{"compound": "AlMe2Cl adsorbed on β-Si3N4(0001) with 6.0 NH2 and 6.0 NH per nm²", "system": "coverage 0.67 per nm², intact", "method": "ωB97M-V//r2SCAN+rVV10", "remark": "not checked against measurements", "adsorption energy with respect to 1/2 (AlMe2Cl)2(g) [eV]": -1.06}
{"compound": "H-covered AlN(000-1)", "system": "reaction GaH(g) → GaH* (adsorption of a growth species), H on three top atoms in four, 1.00 nm² cell", "method": "HSE06-D3(BJ)//r2SCAN+rVV10", "remark": "not checked against measurements", "adsorption energy (negative if bound) [eV]": -1.63}
{"compound": "AlMe2Cl adsorbed on fluorinated wurtzite ZnO(10-10), with 11.9 F per nm²", "system": "coverage 0.75 per nm², intact", "method": "HSE06-D3//r2SCAN+rVV10", "remark": "not checked against measurements; the surface is metastable, as it has a lower form; at best metastable, as a reacted form is lower in r2SCAN+rVV10; a bond of the surface opens", "adsorption energy with respect to 1/2 (AlMe2Cl)2(g) [eV]": -1.25}
{"compound": "AlMe3 adsorbed on a free monolayer of MoS2", "system": "coverage 0.72 per nm², intact", "method": "rev-vdW-DF2//r2SCAN+rVV10", "remark": "not checked against measurements", "adsorption energy relative to ½ Al2Me6 [eV]": -0.07}
{"compound": "AlCl3/α-Al2O3(1-102) (clean surface)", "system": "coverage 0.82 per nm², intact", "method": "RPBE-D3//r2SCAN+rVV10", "remark": "not checked against measurements", "E_ad referenced to 0.5 Al2Cl6 [eV]": -2.45}
{"compound": "AlMe2Cl adsorbed on bare monoclinic WO3(001)", "system": "coverage 0.92 per nm², intact", "method": "rev-vdW-DF2//r2SCAN+rVV10", "remark": "not checked against measurements; at best metastable, as a reacted form is lower in r2SCAN+rVV10", "adsorption energy with respect to 1/2 (AlMe2Cl)2(g) [eV]": -0.90}
{"compound": "AlMe3 adsorbed on α-cristobalite SiO2(101) with 2.4 OSiMe3 and 2.4 OH per nm²", "system": "coverage 0.61 per nm², intact", "method": "ωB97M-V//r2SCAN+rVV10", "remark": "not checked against measurements; distant slab atoms move, so it may depend on the cell's size; one of several forms of this termination", "adsorption energy relative to ½ Al2Me6 [eV]": -0.57}
{"compound": "AlCl3 adsorbate on a clean InAs(110) substrate", "system": "coverage 0.64 per nm², intact", "method": "r2SCAN+rVV10", "remark": "this method missed its lab check", "E_ad referenced to 0.5 Al2Cl6 [eV]": -1.41}
{"compound": "one H2O molecule on free-standing pristine monolayer InSe", "method": "rev-vdW-DF2 on r2SCAN+rVV10 geometries", "remark": "r2SCAN+rVV10 missed its lab check on the few such cases measured", "energy of physisorption (negative if energetically favourable) [eV]": -0.134}
{"compound": "AlMe2Cl adsorbed on a free monolayer of h-BN", "system": "coverage 0.74 per nm², intact", "method": "ωB97M-V//r2SCAN+rVV10", "remark": "not checked against measurements", "adsorption energy with respect to 1/2 (AlMe2Cl)2(g) [eV]": -0.01}
{"compound": "C/Rh(100)", "system": "1.7 C atoms/nm², most stable site", "method": "r2SCAN+rVV10 on rescaled rev-vdW-DF2 geometries", "remark": "the same calculation in rev-vdW-DF2 missed its lab check on pure metals", "ΔE_ads(C) vs. CH4(g) − 2 H2(g) (< 0 exothermic) [eV]": 0.66}
{"compound": "H-covered GaN(0001)", "system": "reaction GaH(g) → GaH* (adsorption of a growth species), H on three top atoms in four, 1.05 nm² cell", "method": "rev-vdW-DF2//r2SCAN+rVV10", "remark": "not checked against measurements", "reaction energy for adsorption (negative if exothermic) [eV]": -2.08}